ZrCp(NMe2)3 adsorbed on amorphous SiO2 with 4.1 OH per nm², 0.69 intact molecules per nm² | RPBE-D3//r²SCAN+rVV10 (remark: the same calculation in r2SCAN+rVV10 missed its lab check; one small patch, and a learned potential made the glass; the surface is metastable, as it has a lower form; at best metastable, as a reacted form is lower in r2SCAN+rVV10) | adsorption energy E_ads (negative = exothermic) -1.32 eV
HCl on amorphous HfO2 with fluorine at 6.7 per nm², 0.84 intact molecules per nm² | rev-vdW-DF2//r²SCAN+rVV10 (remark: not checked against measurements; one small patch, and a learned potential made the glass; the surface is metastable, as it has a lower form; at best metastable, as a reacted form is lower in r2SCAN+rVV10) | adsorption energy E_ads (negative = exothermic) -0.50 eV
tricarbonyl(2,3-dimethylbutadiene)ruthenium adsorbed on Mo(110), with half a layer of O in threefold hollows (2×1), 0.89 intact molecules per nm² | rev-vdW-DF2 (remark: not checked against measurements; at best metastable, as a reacted form is lower in r2SCAN+rVV10) | adsorption energy E_ads (negative = exothermic) -1.36 eV
SiH4 adsorbed on OH-terminated Si(111), with one OH on each top Si atom, 0.87 intact molecules per nm² | RPA+rSE@PBEsol//r²SCAN+rVV10 (remark: not checked against measurements; an idealized termination) | adsorption energy E_ads (negative = exothermic) -0.20 eV
HfBr4 adsorbed on Ru(0001), with a full layer of H in fcc hollows, coverage 0.99 per nm², intact | r²SCAN+rVV10 (remark: not checked against measurements) | adsorption energy E_ads (negative = exothermic) -0.58 eV
atomic F adsorbed on hydroxylated α-Al2O3(0001), with 5.1 terminal OH and 5.1 bridging OH per nm², coverage of 0.73 nm⁻² | r²SCAN+rVV10 (remark: not checked against measurements; the gap nearly closes, so it's sensitive to the cell and method; a bond of the surface opens) | adsorption energy E_ads (negative = exothermic) -2.68 eV | binding energy relative to ½ F2 (negative = more stable than ½ F2) -1.82 eV
Ti(NMe2)4 adsorbed on β-Si3N4(0001) with 6.0 F and 6.0 NH per nm², 0.67 intact molecules per nm² | rev-vdW-DF2//r²SCAN+rVV10 (remark: not checked against measurements) | adsorption energy E_ads (negative = exothermic) -0.54 eV
N2 on Co/Si-terminated CoSi(100) with 9.4 preadsorbed SiCl per nm², 1.17 nm² of surface per periodic cell | optB88-vdW//rev-vdW-DF2 (remark: the same calculation in rev-vdW-DF2 missed its lab check on clean surfaces) | E_ads (negative if bound) -0.15 eV
HfCl4 adsorbed on bare wurtzite ZnO(10-10), coverage 0.75 per nm², intact | RPA@PBEsol//r²SCAN+rVV10 (remark: not checked against measurements) | adsorption energy E_ads (negative = exothermic) -3.68 eV